First-principles data

compound & case & functional & remark & result \\
\hline
Li-for-Ti substitution in amorphous Ti$_{42}$C$_{17}$N$_{41}$ & avg. over sites & RPBE on r2SCAN geometries & not checked against measurements; a learned potential made the glass; only 2 sites gave a value; sites were chosen for an easy hop of the host's atom & vacancy binding energy, E$_{b}$, with a neighbouring Ti vacancy (positive if attractive) -0.05 eV; migration energy for exchange with a neighbouring Ti vacancy 0.37 eV; vacancy-mechanism activation energy referenced to Ti self-diffusion, ΔE$_{m}$ − E$_{b}$ with E$_{b}$ positive for attraction -0.98 eV \\
Pt on Ti's site in amorphous Ti42C17N41 & mean over sites & r²SCAN & not checked against measurements; a learned potential made the glass; some hops differ from the host atom's; some hops don't start from their lowest state; sites were chosen for an easy hop of the host's atom & vacancy binding energy, E$_{b}$, with a neighbouring Ti vacancy (positive if attractive) -0.14 eV; vacancy-mechanism activation energy referenced to Ti self-diffusion, ΔE$_{m}$ − E$_{b}$ with E$_{b}$ positive for attraction -0.39 eV \\
Nb-for-Ti substitution in amorphous Ti$_{42}$C$_{17}$N$_{41}$ & avg. over sites & PBEsol on r2SCAN geometries & not checked against measurements; a learned potential made the glass; sites were chosen for an easy hop of the host's atom & vacancy binding energy, E$_{b}$, with a neighbouring Ti vacancy (positive if attractive) 0.08 eV; migration energy for exchange with a neighbouring Ti vacancy 1.78 eV; vacancy-mechanism activation energy referenced to Ti self-diffusion, ΔE$_{m}$ − E$_{b}$ with E$_{b}$ positive for attraction 0.32 eV \\
Mo on Ti's site in amorphous Ti42C17N41 & mean over sites & r²SCAN & not checked against measurements; a learned potential made the glass; sites were chosen for an easy hop of the host's atom & vacancy binding energy, E$_{b}$, with a neighbouring Ti vacancy (positive if attractive) 0.00 eV; migration energy for exchange with a neighbouring Ti vacancy 1.92 eV; vacancy-mechanism activation energy referenced to Ti self-diffusion, ΔE$_{m}$ − E$_{b}$ with E$_{b}$ positive for attraction 0.51 eV \\
Rh on Ti's site in amorphous Ti35Al15N50 & mean over sites & r²SCAN & not checked against measurements; a learned potential made the glass; only 1 site gave a value; sites were chosen for an easy hop of the host's atom & vacancy binding energy, E$_{b}$, with a neighbouring Ti vacancy (positive if attractive) -0.53 eV; vacancy-mechanism activation energy referenced to Ti self-diffusion, ΔE$_{m}$ − E$_{b}$ with E$_{b}$ positive for attraction 0.83 eV \\
Be on Ti's site in amorphous Ti42C17N41 & mean over sites & r²SCAN & not checked against measurements; a learned potential made the glass; some hops differ from the host atom's; sites were chosen for an easy hop of the host's atom & vacancy binding energy, E$_{b}$, with a neighbouring Ti vacancy (positive if attractive) 0.20 eV; vacancy-mechanism activation energy referenced to Ti self-diffusion, ΔE$_{m}$ − E$_{b}$ with E$_{b}$ positive for attraction -0.57 eV \\
Na-for-Ti substitution in amorphous Ti$_{42}$C$_{17}$N$_{41}$ & avg. over sites & RPBE on r2SCAN geometries & not checked against measurements; a learned potential made the glass; only 2 sites gave a value; sites were chosen for an easy hop of the host's atom & vacancy binding energy, E$_{b}$, with a neighbouring Ti vacancy (positive if attractive) 0.63 eV \\
W-for-Ti substitution in amorphous Ti$_{42}$C$_{17}$N$_{41}$ & avg. over sites & r²SCAN & not checked against measurements; a learned potential made the glass; sites were chosen for an easy hop of the host's atom & vacancy binding energy, E$_{b}$, with a neighbouring Ti vacancy (positive if attractive) 0.11 eV; migration energy for exchange with a neighbouring Ti vacancy 2.13 eV; vacancy-mechanism activation energy referenced to Ti self-diffusion, ΔE$_{m}$ − E$_{b}$ with E$_{b}$ positive for attraction 0.61 eV \\